Calculated properties

Q: What does ωB97M-V/SMD//B3LYP-D4 with 12 explicit outer waters and a learned potential's vibrations give for the aqueous reaction of the singlet octahedral complex [SiF4(OH)(H2O)]⁻ to give the singlet trigonal-bipyramidal complex [SiF4(OH)]⁻ (balanced with H2O(l)) (remark: not checked against measurements; unsure by about 10 kJ/mol)?
A: The standard Gibbs energy change at 25 °C is 11.0 kJ/mol.

Task: estimate the rev-vdW-DF2 result for the band of the Si-H stretch of SiH bonded to three Si (4 modes per cell) at the reacting site after the step SiHCl3(g) → SiCl3* + H* (at two bonded surface atoms (bare Si and bare Si)) on Si(110) covered with hydrogen except at the reacting site (in-plane cell area of 1.3 nm²) (remark: the product may have lower forms).
Answer: mean length of the stretching bonds 1.503 Å

Task: estimate the PBEsol on HSE06 geometries result for a vacant O site adjacent to substitutional C on the O site (VO–CO) in ordered Hf0.5Zr0.5O2 (Pc) (polar orthorhombic phase, Hf and Zr in alternate (001) planes, charge +3, spin 1/2, on the O site with 1 Hf and 2 Zr at a mean 2.11 Å and the O site with 2 Hf and 1 Zr at a mean 2.11 Å, about C1 symmetry, nucleus: Zr with 7 O at 2.09 to 2.29 Å, 3.18 Å from the atom with the most spin).
Answer: quadrupole coupling eQVzz/h of ⁹¹Zr 23.0 MHz and net spin on the atom (in its Voronoi cell) 0.013 electrons

Task: estimate the scalar-relativistic r²SCAN result for an isolated As⁰–Rh⁰ atom pair (lowest electronic state found, relative to the separated-atom limit) (remark: not checked against measurements).
Answer: interaction energy (1.3 Å apart) 37.08 eV, interaction energy (1.4 Å apart) 21.34 eV, interaction energy (1.5 Å apart) 11.48 eV, interaction energy (1.6 Å apart) 5.325 eV, interaction energy (1.8 Å apart) -0.665 eV and interaction energy (2 Å apart) -2.416 eV

Q: What does r²SCAN molecular dynamics give for the recoil ejection of Hf from the surface of bare monoclinic HfO2(-111) slab (Hf atom 0.91 Å below the topmost atom, with 6 Hf-O bonds to the surface, 17.38 eV recoil along the outward surface normal, 1.31 nm² cell, 0 K, single trajectory)?
A: The largest displacement in the slab (as the HfO2 comes clear) is 0.69 Å.

Task: estimate the r²SCAN+rVV10 result for tetragonal P42/nmc Hf0.5Zr0.5O2 with Ge substituting 6.25% of the cations (epitaxially strained to the (111) plane of the polar phase at -2% biaxial strain, in its own lowest-energy orientation, single Hf15Zr15Ge2O64 SQS) (remark: the tetragonal cell is distorted, and is tetragonal only on average).
Answer: mean Bader charge of Ge 2.51 e, mean Bader charge of Hf 2.73 e, mean Bader charge of Zr 2.70 e and mean Bader charge of O -1.35 e

Q: What does r²SCAN give for Al vacancy in Mo3Al (Pm-3n)?
A: The relaxation volume (128-site supercell) is -5.7 Å³.

Task: estimate the HSEsol result for Ge on Hf's site in HfSiO4 (I41/amd) (in its lowest form at each charge) (remark: not checked against measurements).
Answer: transition level above valence band (0/-2) 4.13 eV, pressure coefficient of the transition level's height above the valence band (0/-2) 61 meV/GPa and pressure coefficient of the transition level's depth below the conduction band (0/-2) -39 meV/GPa

Task: estimate the r²SCAN+rVV10 result for the band of the umbrella of CH3 bonded to C (mixed with the wag of CH2 bonded to C and N; 4 modes per cell) at the reacting site before the step O-H* + O-Hf(NEtMe)3* → (O)2Hf(NEtMe)2* + HNEtMe (earlier: Hf(NEtMe)4 binds at O-H and loses NEtMe as HNEtMe) on amorphous SiO2 surface model (OH coverage = 4.1 nm⁻²) (in-plane cell area of 1.5 nm²) (remark: such values missed their lab check in r2SCAN+rVV10; one small patch, and a learned potential made the glass).
Answer: harmonic wavenumber (intensity-weighted mean) 1393 cm-1

Q: What does ωB97X-D3(BJ) give for gaseous ClO2⁺ (singlet, cation of: chlorine dioxide)?
A: The Cl-O distance (center to ligand) is 1.393 Å and the O-Cl-O angle is 121 degrees.

Q: What does HSE06 give for an Ag interstitial defect (Ag_i) in cubic yttrium sesquioxide (Ia-3) (remark: a lower state may be missing; the carriers may be the host's own; a charge may not be stable; a further charge may be stable; this method missed its lab check)?
A: The highest stable charge is 3 e.

Task: estimate the RPBE ΔSCF on r²SCAN+rVV10 geometries result for a C atom (bonded to 3 H and Pt, and to Ru of the surface; one of 2 alike) of intact adsorbed Pt(MeCp)Me3 on uncovered (0001) face of ruthenium (surface concentration Γ = 0.99 nm⁻²) (remark: its lab check passed, but had no case like this; partly dissociated, with a bond stretched by over 18%; at best metastable, as a reacted form is lower).
Answer: core-level C 1s binding energy (from the Fermi level, calibrated to one measured line) 283.77 eV

Task: estimate the rev-vdW-DF2 result for CH2* + O* → CH* + OH* on Mo(321) (remark: not checked against measurements).
Answer: reaction energy (each species adsorbed separately) 0.09 eV

Task: estimate the r²SCAN + transition-state theory result for interstitial H in amorphous InGaZnO4 (cooling rate of 270 × 10¹² K/s) (structure 2, 168 atoms per cell) (remark: a learned potential made the glass; the activation energy is too high, to judge by measurements).
Answer: log10 of the defect's diffusivity in cm²/s (charge +1, at 100 °C) -21.4, log10 of the defect's diffusivity in cm²/s (charge +1, at 200 °C) -17.1, log10 of the defect's diffusivity in cm²/s (charge +1, at 300 °C) -14.4 and log10 of the defect's diffusivity in cm²/s (charge +1, at 400 °C) -12.4

Task: estimate the DD-PBE0 on HSE06 geometries result for substitutional Fe on the Si site (FeSi) in 4H-carborundum (4H polytype, charge -2, spin 2, on the hexagonal site of Si, about Cs symmetry, nucleus: C with 3 Si at 1.82 to 1.83 Å and 1 Fe at 2.04 Å, 2.04 Å from the atom with the most spin) (remark: sensitive to the k-mesh).
Answer: isotropic ¹³C hyperfine coupling a -2.87 MHz, axial ¹³C hyperfine coupling b (A∥ = a + 2b) 1.80 MHz and net spin on the atom (in its Voronoi cell) 0.066 electrons

Q: What does r²SCAN+rVV10 give for isolated Sr atom on a suspended pristine 1H-MoS2 monolayer (where the adatom comes to rest)?
A: The Bader charge of Sr is 1.57 e, the shortest Sr-S distance is 2.78 Å and the shortest Sr-Mo distance is 3.54 Å.

Q: What does LC-ωPBE-D3(BJ)/SMD//B3LYP-D4 give for the reaction of the SiO2 model cluster Si(OH)3-OSiH3 with HF2⁻ and NH4⁺ in water that breaks the Si–O bond (3 extra explicit H2O, [preassociated etchant] = 1 M, associative mechanism) (remark: this method missed its lab check; in ωB97M-V/SMD it lies below a neighboring minimum, so is no barrier from that side)?
A: The Gibbs energy of the second transition state relative to the separated reactants (H transfer, 25 °C) is 36.1 kJ/mol.

Task: estimate the HSE06 result for a H interstitial defect (H_i) in theta-aluminum(III) oxide (charge 0, spin 1/2, about Cs symmetry, nucleus: O with 4 Al at 1.82 to 2.00 Å, 2.25 Å from the atom with the most spin, mean of 2 alike) (remark: this charge is never the stable one).
Answer: isotropic ¹⁷O hyperfine coupling a -22.6 MHz, axial ¹⁷O hyperfine coupling b (A∥ = a + 2b) -4.97 MHz, quadrupole coupling eQVzz/h of ¹⁷O -0.90 MHz, field-gradient asymmetry η 0.13, net spin on the atom (in its Voronoi cell) 0.028 electrons and net s spin on the atom (in its PAW sphere) 0.003 electrons

Q: What does r²SCAN give for a vacant La site adjacent to substitutional Hf on the La site (VLa–HfLa) in A-lanthanum sesquioxide (in the lowest-energy configuration along its migration path) (remark: a rival form or path lies close; not checked against measurements)?
A: The relaxation volume (charge -2, Fermi level at the valence band top) is -2.5 Å³ and the relaxation volume (charge -2, Fermi level at the conduction band bottom) is -3.1 Å³.

Q: What does r²SCAN-D4/SMD//B3LYP-D4 give for the reaction Si(OH)(NH2)2(NHSiH3) + H2O → SiH3(NH2) + Si(OH)2(NH2)2 in aqueous solution (in pure water, 1 M undissociated molecules, continuum solvation only) (remark: checked against only a few measurements)?
A: The Gibbs energy of reaction at 25 °C is -42.0 kJ/mol.

Task: estimate the CCSD(T)//PBE0-D3(BJ) result for the gas-phase reaction RuCpEt(CO)2 + H2O → RuEt(OH)(CO)2 + CpH (remark: not checked against measurements).
Answer: reaction enthalpy at 298 K 194.9 kJ/mol

Task: estimate the rev-vdW-DF2 result for Ge in place of one Ru atom 1.3 Å below the Al-terminated RuAl(100) surface (remark: metastable, as the impurity lies lower away from the site).
Answer: height of Ge above the clean surface's top atoms -1.59 Å, displacement of Ge from the lattice site 0.33 Å, distance from Ge to the nearest Ru 2.59 Å, distance from Ge to the nearest Al 2.62 Å, Bader charge of Ge -0.84 e and largest displacement of a host atom 0.20 Å

Task: estimate the PBEsol result for the band of the free N-H stretch of weakly hydrogen-bonded NH2 bonded to Al and N (one mode per cell) at the reacting site after the step N2H4(g) → N2H3* + H* (at two bonded surface atoms (bare Al and bare N)) on clean AlN(10-10) (in-plane cell area of 1.2 nm²) (remark: not checked against measurements; the product may have lower forms; rough, from few k-points).
Answer: infrared intensity (per cell, summed over both in-plane directions) 7.4 km/mol

Q: What does r²SCAN+rVV10 give for wurtzite GaN doped with 16.7% B on the cation sites ((0001) film, +2% biaxial strain, one Ga40B8N48 SQS, lowest-barrier unconstrained switching path found, 48 f.u.) (remark: not checked against measurements)?
A: The switching barrier is 104.2 meV per formula unit.

Task: estimate the ωB97M-V/SMD//B3LYP-D4 result for the first transition state in the aqueous cleavage of the Si-O bond of Si(OH)2-O in the ring Si(OH)2O(SiH2O)4 (a cluster model of SiO2) by water (helped by H3PO4) (3 further explicit waters, etchant at 1 mol/L, associative path; at this point: Si-O forms).
Answer: Si-O Wiberg bond order (bond to the leaving group) 0.70, intrinsic atomic orbital charge on the central Si 1.91 e, intrinsic atomic orbital charge on the leaving O -1.01 e and Si-O Wiberg bond order (forming bond) 0.18

Q: What does rev-vdW-DF2 give for CH3NC(CH3)O adsorbed on the Ir(111) surface (remark: this method missed its lab check)?
A: The formation energy (against CH4(g), NH3(g), H2O(g) and H2(g)) is 1.95 eV.

Q: What does scalar-relativistic LDA give for an isolated In⁰–Ba⁰ atom pair (lowest-energy state found, classical scattering from the repulsive branch, as a function of c.m. collision energy) (remark: not checked against measurements)?
A: The momentum-transfer cross section (at 100 eV) is 5.85 Å², the momentum-transfer cross section (at 300 eV) is 3.68 Å², the momentum-transfer cross section (at 1000 eV) is 2.09 Å² and the momentum-transfer cross section (at 3000 eV) is 1.12 Å².

Task: estimate the harmonic transition-state theory on RPBE//rev-vdW-DF2 result for CH3C* → CH2C* + H* on Al/Sc-terminated Al3Sc(111).
Answer: log10 of the forward rate constant in s⁻¹ (200 °C) 7.0, log10 of the forward rate constant in s⁻¹ (300 °C) 8.1, log10 of the forward rate constant in s⁻¹ (400 °C) 8.9 and log10 of the backward rate constant in s⁻¹ (300 °C, per site at unit coverages) 6.3

Q: What does r²SCAN give for B19 Mg0.5Cd0.5 (r2SCAN-relaxed structure, b < a < c)?
A: The product ρλ of resistivity and mean free path (constant mean free path, along a) is 13.0 ×10⁻¹⁶ Ω m², the product ρλ of resistivity and mean free path (constant mean free path, along b) is 11.1 ×10⁻¹⁶ Ω m², the product ρλ of resistivity and mean free path (constant mean free path, along c) is 15.2 ×10⁻¹⁶ Ω m² and the product ρλ of resistivity and mean free path (constant mean free path, from the conductivity's mean over directions) is 12.9 ×10⁻¹⁶ Ω m².

Q: What does r²SCAN give for (111) cleavage through a layer of interstitial H in aluminium (Al) (Fm-3m) (14.52 H nm⁻² = 1 H per 2D primitive cell, cell charge q = 0, layer spacing d = 2.30 Å at the cut, H-bearing surface relaxed after cleavage)?
A: The work function (of the face with H) is 3.65 eV.

Q: What does ωB97X-D3(BJ) give for gaseous IrMeF3⁺ (singlet, cation of: trifluoro(methyl)iridium)?
A: The Hirshfeld charge on the Ir atom is 0.89 e, the Hirshfeld charge on the methyl ligand is 0.25 e and the Hirshfeld charge on each F atom is -0.05 e.

Task: estimate the DD-RSH-CAM result for substitutional Hf on the As site (HfAs) in diarsenic triselenide (As2Se3) (C2/m) (Wyckoff position 4i, 6-fold coordinated by Se, average bond length 2.68 Å) (remark: this method missed its lab check).
Answer: highest stable charge 1 e and lowest stable charge -1 e